Computed values

Compound; System; Theory; Remark; Result
hydroxylated α-cristobalite SiO2(101) (single silanols, 4.9 OH/nm²); "Hf atom (in C12H15Hf; bonded to H and 10 C, and to O of the surface) of the adsorbed product of the step O-Hf(MeCp)2(OMe)* → O-HfH(MeCp)2* + H2C=O (earlier: Hf(MeCp)2Me(OMe) binds at O-H and loses Me as CH4), coverage 0.61 per nm²"; PBEsol ΔSCF on r²SCAN+rVV10 geometries; "its lab check passed, but had no case like this; its calibration, in a metal, may not carry over; the product may have lower forms; less sure for a transition metal in a compound"; Hf 4f7/2 XPS peak position on a binding-energy scale zeroed at the adsorbate-free surface's vacuum level and calibrated with one measured line 21.28 eV
monoclinic HfO2 (-111) surface after fluorination (18.3 × 10¹⁴ F atoms/cm²); "surface Hf atom (bonded to 4 F and 4 O; 2.3 Å below the adsorbate-free surface's top heavy atom) beside intact adsorbed iPrOH, coverage 0.76 per nm²"; HSE06 ΔSCF on r²SCAN+rVV10 geometries; "its lab check passed, but had no case like this; the surface is metastable, as it has a lower form; its calibration, in a metal, may not carry over; a bond of the surface opens; less sure for a transition metal in a compound"; Hf 4f7/2 XPS peak position on a binding-energy scale zeroed at the adsorbate-free surface's vacuum level and calibrated with one measured line 24.96 eV
NH2/NH-terminated β-Si3N4(0001) with 6.0 NH2 nm⁻² and 6.0 NH nm⁻²; "Hf atom (in C4H12HfN2; bonded to 2 N, and to 3 N of the surface) of the adsorbed product of the step N-H* + N-Hf(NMe2)3* → (N)2Hf(NMe2)2* + HNMe2 (earlier: Hf(NMe2)4 binds at N-H and loses NMe2 as HNMe2), coverage 0.67 per nm²"; r²SCAN ΔSCF on r²SCAN+rVV10 geometries; "its lab check passed, but had no case like this; its calibration, in a metal, may not carry over; the product may have lower forms; less sure for a transition metal in a compound"; Hf 4f7/2 XPS peak position on a binding-energy scale zeroed at the adsorbate-free surface's vacuum level and calibrated with one measured line 19.26 eV
gaseous tetrakis(diethylamido)hafnium (Hf(NEt2)4); Hf atom (bonded to 4 N), isolated molecule; RPBE ΔSCF on r²SCAN+rVV10 geometries; "its lab check passed, but lacked some of these elements; its calibration, in a metal, may not carry over; less sure for a transition metal in a compound"; Hf 4f7/2 binding energy (referenced to the vacuum level, calibrated to one measured line) 19.84 eV
clean CoSi2(111) surface with Si–Co–Si trilayer termination; Hf atom (bonded to 4 N, and to 3 Co of the surface) of intact adsorbed Hf(NEtMe)4, coverage 0.91 per nm²; r²SCAN ΔSCF on r²SCAN+rVV10 geometries; "its lab check passed, but had no case like this; its calibration, in a metal, may not carry over; less sure for a transition metal in a compound"; Hf 4f7/2 XPS peak position on a Fermi-referenced binding-energy scale calibrated with one measured line 15.86 eV
clean α-Al2O3(0001); "Hf atom (in HfI3; bonded to 3 I, and to 3 O of the surface) of reacted HfI4 (split into HfI3 (on Al and O) and I (on Al)), coverage 0.73 per nm²"; PBEsol ΔSCF on r²SCAN+rVV10 geometries; "its lab check passed, but had no case like this; its calibration, in a metal, may not carry over; other products may be lower; less sure, as electrons probably drifted into a level that the hole pulls down; less sure for a transition metal in a compound"; Hf 4f7/2 XPS peak position on a binding-energy scale zeroed at the adsorbate-free surface's vacuum level and calibrated with one measured line 22.38 eV
AlN(10-10), with one NH2 on each top Al and one H on each top N; "Hf atom (in Cl3Hf; bonded to 3 Cl, and to 2 N of the surface) of the adsorbed product of the step N-H* + HfCl4 → N-HfCl3* + HCl, coverage 1.08 per nm²"; HSE06 ΔSCF on r²SCAN+rVV10 geometries; "its lab check passed, but had no case like this; its calibration, in a metal, may not carry over; the product may have lower forms; less sure for a transition metal in a compound"; Hf 4f7/2 XPS peak position on a binding-energy scale zeroed at the adsorbate-free surface's vacuum level and calibrated with one measured line 20.54 eV
Si(100)-(2×1), with one Cl on each dimer atom; "Hf atom (in Br3Hf; bonded to 3 Br, and to Cl of the surface) of reacted HfBr4 (split into Br3ClHf (with Cl from the slab, with no bond to the surface) and Br (on Si)), coverage 0.85 per nm²"; r²SCAN ΔSCF on r²SCAN+rVV10 geometries; "its lab check passed, but had no case like this; its calibration, in a metal, may not carry over; other products may be lower; less sure for a transition metal in a compound"; Hf 4f7/2 XPS peak position on a binding-energy scale zeroed at the adsorbate-free surface's vacuum level and calibrated with one measured line 22.91 eV
clean GaN(10-10); "Hf atom (in Cl3Hf; bonded to 3 Cl, and to 2 N and Ga of the surface) of the adsorbed product of the step HfCl4 → HfCl3* + Cl*, coverage 1.01 per nm²"; r²SCAN ΔSCF on r²SCAN+rVV10 geometries; "its lab check passed, but had no case like this; its calibration, in a metal, may not carry over; the product may have lower forms; less sure, as electrons probably drifted into a level that the hole pulls down; less sure for a transition metal in a compound"; Hf 4f7/2 XPS peak position on a binding-energy scale zeroed at the adsorbate-free surface's vacuum level and calibrated with one measured line 22.09 eV